We ran DFT (PBEsol) on a sheet of ordered MoSeTe₀.₂₅S₀.₇₅ (remark: doubtful: it includes the strain energy of another functional's geometry) and found that its energy of mixing from MoSeTe and MoSeS as such sheets is 16.91 meV/atom.
We ran r2SCAN meta-GGA on Ta2VC3 [I4/mmm] and found that its formation energy is -0.66 eV per atom.